Computed values

We ran r2SCAN meta-GGA on Ti3MgLa2Sr2O12 [P1] and found that its effective electron mass at 18° to the [110] direction is 0.61 mₑ and its effective electron mass at 18° to the [1−10] direction is 0.85 mₑ.
We ran r2SCAN meta-GGA on V2UNa3S6 [C2/m] and found that its effective electron mass in the a direction is 3.1 mₑ, its electron effective mass m_e* along the b direction is 4.3 mₑ and its effective electron mass along c* is 8.6 mₑ.
We ran r2SCAN meta-GGA on ZrAg2F7 [C2/c] and found that its effective electron mass in the a direction is 1.8 mₑ, its electron effective mass m_e* along the b direction is 11 mₑ and its effective electron mass along c* is 29 mₑ.
When SiAsS [P-1] is calculated with r2SCAN+rVV10, the m_e* (16° from [100]) is 0.37 mₑ, the effective mass of electrons at an angle of 15° to the crystallographic b axis is 0.66 mₑ and the effective electron mass at 3° to the ab-plane normal is 2.1 mₑ.
When MgCaOS [Pca21] is calculated with r2SCAN meta-GGA, the effective mass of electrons along the crystallographic c axis is 0.35 mₑ, the effective electron mass in the a direction is 0.37 mₑ and the electron effective mass m_e* along the b direction is 28 mₑ.
We ran r2SCAN+rVV10 on TlHoGeBr6 [P312] and found that its electron mass m* in the basal (ab) plane is 1.4 mₑ and its effective mass of electrons along the crystallographic c axis is 0.87 mₑ.
When C6H38B2MgN18 [R-3] is calculated with r2SCAN+rVV10, the electron mass m* in the basal (ab) plane is 2.9 mₑ and the effective mass of electrons along the crystallographic c axis is 0.78 mₑ.
When C9H6IN [P21/c] is calculated with r2SCAN+rVV10, the electron effective mass m_e* along the b direction is 2.4 mₑ, the effective electron mass in the a direction is 2.6 mₑ and the effective electron mass along c* is 5.3 mₑ.
When C6H8CaO7 [C2/m] is calculated with r2SCAN+rVV10, the effective mass of electrons along the crystallographic c axis is 2.4 mₑ, the electron effective mass m_e* along the b direction is 19 mₑ and the effective electron mass along a* is 30 mₑ.
We ran r2SCAN+rVV10 on Al2GaCsCl8 [R-3] and found that its electron mass m* in the basal (ab) plane is 0.67 mₑ and its effective mass of electrons along the crystallographic c axis is 1.1 mₑ.
When Al2Os3Si3 [P-1] is calculated with r2SCAN meta-GGA, the effective electron mass at 10° to the [1−10] direction is 0.46 mₑ, the effective electron mass at 12° to the c direction is 1.0 mₑ and the effective electron mass at 24° to the [110] direction is 4.4 mₑ.
We ran r2SCAN+rVV10 on C18H15ClN2O2 [P-1] and found that its effective electron mass at 12° to the c direction is 4.4 mₑ and its electron effective mass at 15° from the normal to the ac plane is 12 mₑ.
We ran r2SCAN+rVV10 on C6H8FeN8O2S2 [C2/c] and found that its effective electron mass in the a direction is 8.5 mₑ and its electron effective mass m_e* along the b direction is 8.8 mₑ.
We ran r2SCAN+rVV10 on C18H12N6O4Zn [C2] and found that its electron effective mass m_e* along the b direction is 6.3 mₑ, its electron eff. mass (5° off the (100) normal) is 8.7 mₑ and its effective electron mass at 5° to the c direction is 13 mₑ.
When Mn3Sr4O10 [Cmce] is calculated with r2SCAN+U, the effective mass of electrons along the crystallographic c axis is 8.9 mₑ and the effective electron mass in the a direction is 9.8 mₑ.
Experimentally, Ga2O3 (β, C2/m) has an electron mass of 0.28 m_e (single crystal, approximate) and an electron mass of 0.28 m_e. When Ga2O3 [Cmc21] is calculated with r2SCAN meta-GGA, the effective mass of electrons along the crystallographic c axis is 0.33 mₑ, the effective electron mass in the a direction is 0.37 mₑ and the electron effective mass m_e* along the b direction is 0.37 mₑ.
When Mn2CdCs3Cl9 [P-3m1] is calculated with r2SCAN+U+rVV10, the electron mass m* in the basal (ab) plane is 0.36 mₑ and the effective mass of electrons along the crystallographic c axis is 0.42 mₑ.
When NaNd(SO4)2·H2O [P3121] is calculated with r2SCAN meta-GGA, the electron mass m* in the basal (ab) plane is 0.61 mₑ and the effective mass of electrons along the crystallographic c axis is 0.56 mₑ.
We ran r2SCAN meta-GGA on yttrium sulphate [R-3c] and found that its electron mass m* in the basal (ab) plane is 7.3 mₑ and its effective mass of electrons along the crystallographic c axis is 4.3 mₑ.
When SnAs4Te7 [P-3m1] is calculated with r2SCAN+rVV10, the electron mass m* in the basal (ab) plane is 0.14 mₑ and the effective mass of electrons along the crystallographic c axis is 0.48 mₑ.
We ran r2SCAN+rVV10 on BiAgKRb [Amm2] and found that its effective mass of electrons along the crystallographic c axis is 0.20 mₑ, its effective electron mass in the a direction is 0.21 mₑ and its electron effective mass m_e* along the b direction is 0.29 mₑ.
We ran r2SCAN+U on Pt3NiCaO8 [R-3m] and found that its electron mass m* in the basal (ab) plane is 1.7 mₑ and its effective mass of electrons along the crystallographic c axis is 3.5 mₑ.
When Ni5Na4O10 [P-1] is calculated with r2SCAN+U, the effective electron mass at 18° to the ab-plane normal is 3.5 mₑ, the electron eff. mass (8° off the (100) normal) is 13 mₑ and the effective mass of electrons at an angle of 16° to the crystallographic b axis is 32 mₑ.
When SnErTlCl6 [P312] is calculated with r2SCAN+rVV10, the electron mass m* in the basal (ab) plane is 1.6 mₑ and the effective mass of electrons along the crystallographic c axis is 1.6 mₑ.
We ran r2SCAN+rVV10 on K7O2BrCl2 [I4/mmm] and found that its electron mass m* in the basal (ab) plane is 0.47 mₑ and its effective mass of electrons along the crystallographic c axis is 0.58 mₑ.
When ordered ZnGe0.5Si0.5N2 [I-42m] is calculated with r2SCAN meta-GGA, the electron mass m* in the basal (ab) plane is 0.24 mₑ and the effective mass of electrons along the crystallographic c axis is 0.35 mₑ.
We ran r2SCAN meta-GGA on RuMgSbO6 [P42nm] and found that its electron mass m* in the basal (ab) plane is 2.1 mₑ and its effective mass of electrons along the crystallographic c axis is 2.4 mₑ.
We ran r2SCAN+rVV10 on ZnSrBaSe3 [Pnma] and found that its electron effective mass m_e* along the b direction is 0.22 mₑ, its effective electron mass in the a direction is 0.51 mₑ and its effective mass of electrons along the crystallographic c axis is 1.3 mₑ.
We ran r2SCAN meta-GGA on VLiNa2O4 [Pmn21] and found that its effective mass of electrons along the crystallographic c axis is 12 mₑ and its effective electron mass in the a direction is 20 mₑ.
When Sr3ZrSi2O9 [P21/c] is calculated with r2SCAN meta-GGA, the effective electron mass at 5° to the [101] direction is 1.4 mₑ, the effective electron mass at 26° to the [10−1] direction is 2.4 mₑ and the electron effective mass m_e* along the b direction is 2.6 mₑ.
When MgTeO4 [Cmmm] is calculated with r2SCAN meta-GGA, the effective electron mass in the a direction is 0.27 mₑ, the effective mass of electrons along the crystallographic c axis is 0.29 mₑ and the electron effective mass m_e* along the b direction is 0.51 mₑ.
We ran r2SCAN meta-GGA on Ho3GaO6 [Cmc21] and found that its effective mass of electrons along the crystallographic c axis is 0.43 mₑ, its effective electron mass in the a direction is 0.46 mₑ and its electron effective mass m_e* along the b direction is 0.47 mₑ.